First-principles data

Ru2FeAl (space group P4/mmm), neutral Fe on the Al site (FeAl), 32-atom supercell | r²SCAN | average outward displacement of the defect's nearest neighbors -0.010 angstrom | maximum change in position of a host atom 0.011 angstrom
TaNb4Si3 (space group C2/c), neutral Ta-on-Nb antisite, 32-atom cell | r²SCAN | average outward displacement of the defect's nearest neighbors -0.003 angstrom | maximum change in position of a host atom 0.009 angstrom